* orthorhombic GaLaBa2Te3Se2 (Ima2), (2 1 1) facet: r2SCAN specific surface energy 0.39 J m⁻²
* tetragonal tungsten oxytetrafluoride (I4/m), (3 0 1) facet: r2SCAN+U+rVV10 specific surface energy 0.09 J m⁻²